{"formula": "Sc4Zr3O12", "sg": "P-1", "xc": "HSE06 hybrid DFT", "theoretical energy band gap [eV]": 5.8}
{"formula": "MgMn2Ga2O8", "sg": "Imm2", "xc": "r2SCAN+U", "net spin moment [Bohr magnetons per atom]": 0.0}
{"formula": "InGaF6", "sg": "R-3", "xc": "r2SCAN+U", "bulk modulus B0 [GPa]": 30}
{"formula": "(110)-oriented Tm5Rh4Ge10 surface", "sg": "P4/mbm", "xc": "r2SCAN meta-GGA", "work function Φ [eV]": 3.6}
{"formula": "LuTiTaO6", "sg": "P2_1/c", "xc": "r2SCAN meta-GGA", "net spin moment [Bohr magnetons per atom]": 0.0}
{"formula": "LuSnSbO6", "sg": "P312", "xc": "r2SCAN meta-GGA", "lattice thermal conductivity κa at 300 K from r2SCAN BTE calculations [W/(m·K)]": 15.34, "b-axis κl at T = 300 K obtained by solving the BTE with the r²SCAN functional [W/(m·K)]": 15.34, "c-axis phonon thermal conductivity κph at T = 300 K (Boltzmann transport equation, r²SCAN meta-GGA) [W/(m·K)]": 12.85, "κ-weighted median phonon MFP (r2SCAN, BTE, 300 K) [nm]": 77.2, "isotropic average of the lattice thermal conductivity tensor at 300 K without isotopic disorder (phonon Boltzmann equation, r2SCAN meta-GGA) [W/(m·K)]": 14.64, "four-phonon (4ph) share of scattering among the phonons responsible for heat transport at 300 K from the Peierls–Boltzmann equation in r2SCAN [%]": 3.3}
{"formula": "TmPd2Si", "sg": "Pnma", "xc": "r2SCAN, from the optical spectrum", "conduction-electron plasma energy [eV]": 2.59}
{"formula": "Ti2In2N", "sg": "R-3m", "xc": "r2SCAN meta-GGA", "G [GPa]": 42, "modulus of elasticity [GPa]": 112}
{"formula": "SrPdIn4", "sg": "Cmcm", "xc": "r2SCAN meta-GGA", "300 K resistivity of 8-nm-wide square nanowires from r2SCAN, corrected for spin-orbit interaction where applicable [μΩ cm]": 28.6, "electron Drude lifetime τD at T = 300 K from r2SCAN, with spin–orbit correction if any [fs]": 9.7, "electrical resistivity due to phonon scattering at 77 K in the Ziman approximation, using r2SCAN with any correction for spin-orbit interaction [μΩ cm]": 4.35, "Drude plasma frequency from r2SCAN, SOC-corrected where applicable [eV]": 5.01, "temperature coefficient of the phonon-limited resistivity at 300 K (r2SCAN, with any spin-orbit correction) [% per K]": 0.342, "ratio of the largest to the smallest principal resistivity": 1.95}
{"formula": "Zr3SnO8", "sg": "I-42m", "xc": "r2SCAN+rVV10", "formation enthalpy [eV atom⁻¹]": -3.3}
{"formula": "MgRh6P4", "sg": "P-6m2", "xc": "r2SCAN meta-GGA", "G [GPa]": 57, "modulus of elasticity [GPa]": 158}
{"formula": "(211)-oriented B2 FeCo surface", "xc": "r2SCAN meta-GGA", "work function Φ [eV]": 4.2}
{"formula": "Sc3As2Se", "sg": "Immm", "xc": "phonons alone in r2SCAN, at 300 K", "conduction-electron mean free path at 300 K calculated with r2SCAN plus any correction for spin-orbit interaction [nm]": 11.6, "phonon contribution to the electrical resistivity at 300 K at the r2SCAN level, with any spin-orbit coupling (SOC) correction included [μΩ cm]": 16.86}
{"formula": "Pr3GaGe3", "sg": "Imm2", "xc": "r2SCAN meta-GGA", "r2SCAN superconducting coherence length in the clean limit [nm]": 1343, "clean-limit London penetration depth [nm]": 81, "r2SCAN product λ⟨ω²⟩ of EPC constant and mean square phonon frequency [meV²]": 82, "α²F-weighted log-average phonon energy from r2SCAN [meV]": 11.8}
{"formula": "YScO3", "sg": "Pnma", "xc": "r2SCAN, of the electrons alone, at long wavelengths", "optical anisotropy Δn": 0.053, "RI": 2.085}
{"formula": "AgCd3InS5", "sg": "P1", "xc": "r2SCAN meta-GGA", "crystal density [g/cc]": 4.77, "decomposition energy (negative if stable) [meV atom⁻¹]": 5, "atomization energy per atom [eV atom⁻¹]": 3.03}
{"formula": "Ag2CdSnTe3S", "sg": "Cm", "xc": "HSE06 hybrid DFT", "lattice thermal conductivity along the most conductive direction at 300 K from the Boltzmann transport equation with HSE06 [W/(m·K)]": 1.34, "ΔκL/κL from natural to isotopically pure composition (HSE06, 300 K) [%]": 0.52}
{"formula": "MnTi2S6", "sg": "P-3m1", "xc": "r2SCAN meta-GGA", "formation enthalpy [eV atom⁻¹]": -1.3}
{"formula": "SO3", "sg": "P2_1/c", "xc": "r2SCAN+rVV10", "theoretical minimum vertical gap between the valence and conduction bands [eV]": 6.21}
{"formula": "ScO2", "sg": "C2/m", "xc": "Boltzmann equation in r2SCAN", "fraction of the phonon thermal conductivity carried by interband tunneling at 300 K (r2SCAN BTE) [%]": 1.03, "max-to-min anisotropy ratio of the phonon thermal conductivity at 300 K from r²SCAN BTE calculations": 1.18, "lattice thermal conductivity along the least conductive direction at 300 K (r2SCAN) [W/(m·K)]": 22.4, "⟨Γ/ω⟩ (phonon BTE, r2SCAN, 300 K) [%]": 0.84, "direction-averaged lattice contribution to the thermal conductivity at 300 K from Boltzmann transport theory at the r2SCAN level [W/(m·K)]": 24.40}
{"formula": "Ta4Ru", "sg": "I4/m", "xc": "r2SCAN meta-GGA", "majority-minus-minority spin polarisation of the current [%]": 0.00, "minimum plasma frequency over all directions [eV]": 4.68, "largest principal plasma frequency [eV]": 5.94, "ρ0λ [10⁻¹⁶ Ω m²]": 11.2, "product of bulk resistivity and mean free path along the most favourable axis [10⁻¹⁶ Ω m²]": 8.1, "ρλ figure of merit along the least favorable axis [10⁻¹⁶ Ω m²]": 13.9}
{"formula": "Mn3Fe2", "sg": "R-3m", "xc": "r2SCAN meta-GGA", "remark": "the magnetic order is undecided", "largest site-resolved magnetic moment [μ_B]": 3.60, "magnetic polarization J [T]": 0.00, "magnitude of the spin polarisation of the Fermi-level density of states [%]": 0.00, "ferromagnetic stabilization energy relative to the lowest competing magnetic order [meV per magnetic atom]": -49}
{"formula": "Ti3ZnN", "sg": "Cmcm", "xc": "r2SCAN meta-GGA", "300 K resistivity of 8-nm-wide square nanowires from r2SCAN, corrected for spin-orbit interaction where applicable [μΩ cm]": 28.9, "electron Drude lifetime τD at T = 300 K from r2SCAN, with spin–orbit correction if any [fs]": 10.5, "electrical resistivity due to phonon scattering at 77 K in the Ziman approximation, using r2SCAN with any correction for spin-orbit interaction [μΩ cm]": 4.48, "Drude plasma frequency from r2SCAN, SOC-corrected where applicable [eV]": 3.25, "temperature coefficient of the phonon-limited resistivity at 300 K [% per K]": 0.401, "ρ_max/ρ_min over directions (r2SCAN, SOC-corrected where applicable)": 6.02}
{"formula": "CaLaPt2P2", "sg": "P-6m2", "xc": "r2SCAN meta-GGA", "atomic volume [Å³/atom]": 21}